Simulation summary

## elementary step CH3F* + * → CH3* + F* on Mo(111)
harmonic transition-state theory on RPBE//rev-vdW-DF2 results
log10 of the forward rate constant in s⁻¹ (200 °C): 3.0
log10 of the forward rate constant in s⁻¹ (300 °C): 4.5
log10 of the forward rate constant in s⁻¹ (400 °C): 5.6
log10 of the backward rate constant in s⁻¹ (300 °C, per site at unit coverages): -13.1
log10 of the reaction probability per collision from the gas (300 °C): -10.0